{"compound": "LiAg2Cu2", "space_group": "Cmcm, #63", "method": "PET-MAD-S 1.6 (machine-learned potential)", "remark": "doubtful: the cell and its end members may not have kept one structure", "energy of mixing from Ag3Cu2 and Li3Cu2 in the I4/mmm structure [meV/atom]": -82.13}
{"compound": "Li5AgCu4", "space_group": "Cmmm, #65", "method": "PET-MAD-S 1.6 (machine-learned potential)", "remark": "doubtful: the cell and its end members may not have kept one structure", "energy of mixing from Ag3Cu2 and Li3Cu2 in the I4/mmm structure [meV/atom]": -59.16}